Calculated properties

hybrid DFT (HSE06) gives an O vacancy near the interface of La-doped HfO2/SiO2 on Si(001) (4.8 Å into the amorphous HfO2 from interface 2, the first interface of SiO2 with HfO2, total charge +1, reaction: H in the O vacancy → the vacancy + H on a nearby anion) (remark: one path at one site in one model; not checked against measurements) a forward activation energy of 2.81 eV.
DFT (r2SCAN) gives an interstitial Rh atom in organosilicate glass (SiCOH) with a single methyl group per Si (E$_F$ = E$_{CBM}$ − E$_g$/2) (remark: not checked against measurements; the glass is a bond-switching model) an energetically favoured charge state of 0.00 e.